1. amorphous indium gallium oxide with an atomic In:Ga ratio of 1:2, Ga atom (bonded to 5 O; to 6 O without the defect; 3.96 Å from the defect) at an O vacancy holding one H (charge -1; as H on metal; the missing O was bonded to 2 In and 1 Ga; nearest metals Ga at 1.5 Å, In at 2.0 Å, In at 2.4 Å, Ga at 3.0 Å and Ga at 3.4 Å): HSE06 on r2SCAN geometries (remark: such values missed their lab check; a learned potential made the glass; metals trap two of the electrons, and in HSE06 such forms are almost never as stable as charge +1) C_Q (e²qQ/h) of ⁷¹Ga 25.6 MHz
2. amorphous SiO2, one N2 molecule, at one cell's lowest site, centred 3.06 Å from the nearest atom of the undisturbed glass, closest contact N to O 2.97 Å: rev-vdW-DF2 on r2SCAN+rVV10 geometries (remark: not checked against measurements; a learned potential made the glass) ΔE_sol (free gas → dissolved state, negative if exothermic) -0.20 eV
3. H⁺ fragment ion production via e⁻ + HCOF → FCO + H⁺ + 2e⁻ in the gas phase: PBE0-D3(BJ)//ωB97X-D3(BJ) (remark: not checked against measurements) thermochemical threshold Eth(0 K) 17.81 eV
4. amorphous indium zinc oxide with an atomic In:Zn ratio of 1:1, Zn atom (bonded to 5 O; 3.74 Å from the defect) at an O vacancy (charge 0; the missing O was bonded to 3 In and 1 Zn; nearest metals Zn at 1.8 Å, In at 2.0 Å, In at 2.5 Å, In at 2.7 Å and Zn at 2.8 Å): LAK on r2SCAN geometries (remark: such values missed their lab check; a learned potential made the glass) C_Q (e²qQ/h) of ⁶⁷Zn 18.3 MHz
5. free pair of neutral germanium and mercury atoms, lowest-lying state found, classical elastic scattering, repulsive part of the interaction, vs. relative kinetic energy: scalar-relativistic LDA (remark: not checked against measurements) diffusion cross section at 100 eV 4.80 Å², diffusion cross section at 300 eV 3.15 Å², diffusion cross section at 1000 eV 1.78 Å², diffusion cross section at 3000 eV 0.986 Å²
6. Mn at a (10-13)[1-210] STGB in hcp Ru, substitutional (Ru replaced), solute loading 2.25 atoms per nm²: LDA + Landauer transport (remark: the same calculation in r2SCAN missed its lab check on pure metals' clean boundaries; the functionals differ widely on the added resistance; what a magnetic solute adds depends strongly on the functional; may not be converged) additional specific resistance due to the solute 0.029 fΩ m², specific resistance 0.348 fΩ m², average probability of electron reflection 37.9 %, Landauer G/A 1.090 ×10¹⁵ S/m²
7. clean (110) surface of molybdenum, reaction [O]* + MoO2Cl2 → Cl* + [O]MoO2Cl* at a full inhibitor layer of acetic acid (bound by AcOH → C2H3O* + O* + ½ H2; 3.9 per nm²), in-plane cell area 1.54 nm², pressure of the gas 10 Pa: transition-state theory on rev-vdW-DF2//r2SCAN+rVV10 (remark: not checked against measurements; an unconfirmed saddle; the product can fall back, so it assumes a further step that takes 1 s; with estimated vibrations) log10 of the net rate per site in s⁻¹ at 250 °C, ignoring competing reactions -4.5, log10 of the net rate per site in s⁻¹ at 400 °C, ignoring competing reactions -5.6, log10 of the net rate per site in s⁻¹ at 550 °C, ignoring competing reactions -7.1
8. free pair of neutral xenon and lanthanum atoms, most stable electronic state found, E = 0 for the dissociated atoms: scalar-relativistic CCSD(T) (remark: not checked against measurements) pair potential V(r) at r = 0.9 Å 530.7 eV, pair potential V(r) at r = 1 Å 354.8 eV, pair potential V(r) at r = 1.2 Å 176.7 eV, pair potential V(r) at r = 1.3 Å 128.2 eV, pair potential V(r) at r = 1.5 Å 68.99 eV, pair potential V(r) at r = 1.6 Å 49.85 eV